DFT results

Calculations on As2Sc3Se (No. 12) (Immm order) with HSE06 yield a calculated bandgap energy of 0.00 eV. Calculations on BaCaNH (P63mc) with HSE06 yield an onset of the high-absorption region (α ≥ 10/μm) of 2.992 eV, a 589 nm reflectivity of 18.81 %, an optical constant n at 589 nm of 2.532, an extinction coefficient k at 589 nm of 0.000, an optical constant n at 193 nm of 1.573 and an extinction coefficient k at 193 nm of 1.307. With r2SCAN, we obtain for CoFe2Mn3Ni2 (No. 160) (remark: doubtful) a cell volume per atom of 12.5 Å^3/atom. With HSE06, we obtain for Ti3Rh6SnGe2 (Immm) a calculated bandgap energy of 0.00 eV. Calculations on Na3SeH (Pm-3m) with PBEsol yield an electron effective mass m* of 0.31 mₑ. With r2SCAN, we obtain for HfO6SrTi2 (No. 123) (at 6 GPa) a density of states within about 0.2 eV of the Fermi energy of 0.451 states/eV per atom. With MACE-MPA-0 (machine-learned potential), we obtain for Sr2HfPtO6 (C2/m) a compression modulus of 159 GPa. With r2SCAN, we obtain for Ge4S3SnTe2 (No. 160) (+1.6% biaxial strain in the (0001) plane) an energy difference ΔE with respect to the unstrained lattice of 3.243 meV/atom and an average in-plane normal stress (+ tensile, − compressive) of 1.319 GPa. Calculations on Au2Cu3 (C2/m) with EAM (force field) yield a compression modulus of 122 GPa. Calculations on Ga2SiSe (Aem2) with MACE-MPA-0 (machine-learned potential) yield an arithmetic mean of the Voigt and Reuss shear moduli of 20.57 GPa, an aggregate Young's modulus Y (VRH) of 54.32 GPa, a highest Γ-point phonon frequency of the simulation cell of 315.7 cm^-1, an energy difference ΔE with respect to the I-42d ordered configuration of 12.96 meV/atom, a Poisson's ratio (Voigt–Reuss–Hill average) of 0.320 and a polycrystalline longitudinal sound velocity of 4.235 km/s. With r2SCAN, we obtain for InO9W3 (No. 183) a cell volume per atom of 14.0 Å^3/atom. Calculations on BaO3Zn2 (No. 71) with RPA@r2SCAN (remark: doubtful: it includes the strain energy of another functional's geometry) yield an E_form of -2.11 eV atom⁻¹. Calculations on C15H10O2 (No. 2) (at 2 GPa) with r2SCAN+D3(BJ) yield a calculated minimum direct band gap of 1.715 eV. Calculations on monoclinic Cu2S3Si (at 2.5 GPa) with r2SCAN yield a cell volume per atom of 17.0 Å^3/atom. With optB86b-vdW, we obtain for TiSi3O8 (P2/m) (+1% biaxial strain in the (001) plane) a calculated minimum direct band gap of 1.175 eV. Calculations on Ga2Pt2ScSr (No. 164) with HSEsol yield a density of states within about 0.2 eV of the Fermi energy of 0.493 states/eV per atom. With HSE06, we obtain for Au2MgGeS4 (Pmn21) a calculated minimum direct band gap of 2.272 eV. With PBEsol, we obtain for Ag4HfSc3 (No. 139) (I4/mmm order with 50% unlike pairs) a density of states within about 0.4 eV of the Fermi energy of 1.072 states/eV per atom, an arithmetic mean of the Voigt and Reuss shear moduli of 32.08 GPa, an aggregate Young's modulus Y (VRH) of 86.96 GPa, a highest Γ-point phonon frequency of the simulation cell of 221.3 cm^-1, an energy difference ΔE with respect to the P4/mmm ordered configuration of 5.892 meV/atom and a Poisson's ratio (Voigt–Reuss–Hill average) of 0.355. With OFR2, we obtain for CoIrTi8 (No. 11) a density of states within about 0.4 eV of the Fermi energy of 1.262 states/eV per atom. Calculations on Cs2AgAuCl6 (I4/mmm) (+2.4% uniaxial strain along [001]) with rSCAN yield an electron effective mass m* of 0.34 mₑ. Calculations on PtS3Se3Sn2 (No. 156) (-0.5% uniaxial strain along [1-100]) with HSE06+D3 yield an average lateral strain of 0.167 %. With r2SCAN, we obtain for AlMn4Ti (No. 216) (-4.5% biaxial strain in the (111) plane) an a of 6.530 Å, a mass density of 7.070 g cm⁻³, a mean nearest-neighbour (NN) spacing of 2.386 Å, a smallest first-neighbour distance of manganese of 2.230 Å, a maximum first-shell Mn–neighbour separation r_max of 2.395 Å and a (111) out-of-plane strain of 4.781 %. Calculations on Nb8Ti (No. 139) (-3.6% biaxial strain in the (100) plane, other dimensions held) with PBEsol yield a calculated bandgap energy of 0.00 eV. Calculations on hcp Ar (No. 194) with SOGGA (remark: doubtful) yield a hole effective mass (harmonic mean over directions) of 3.754 mₑ. With HSE06+D3(BJ), we obtain for C5H5BrClN (No. 29) an electron effective mass m* of 3.37 mₑ. With r2SCAN+SOC, we obtain for AlGa3Ta4 (No. 25) (+1.5% uniaxial strain along [001], other dimensions held) a density of states within about 0.2 eV of the Fermi energy of 0.212 states/eV per atom. Calculations on Ag3Sn5 (Cm) with PET-MAD-S 1.6 (machine-learned potential) (remark: without LO-TO splitting) yield a highest Γ-point phonon frequency of 153 cm^-1. Calculations on GaAlSTeSe (P1) (-0.5% biaxial strain in the (100) plane) with PBEsol yield a cell volume per atom of 25.7 Å^3/atom. Calculations on TaW4Mo5 (P4/mmm) with EAM (force field) yield a cell volume per atom of 16.0 Å^3/atom. With HISS+SOC, we obtain for Ga4Pd2Sc3 (No. 174) a calculated bandgap energy of 0.00 eV. With PBEsol, we obtain for Al2AsGa2Sb3 (No. 42) (Aem2 order) a cell volume per atom of 27.3 Å^3/atom. With PBEsol, we obtain for FO3ScSr2 (No. 129) a stiffness matrix element C33 of 174.0 GPa, a stiffness matrix element C44 of 38.34 GPa, a Poisson's ratio (Voigt–Reuss–Hill average) of 0.301, a polycrystalline longitudinal sound velocity of 6.039 km/s, a transverse elastic wave velocity in the polycrystal of 3.224 km/s and a θD from elastic constants of 435.9 K.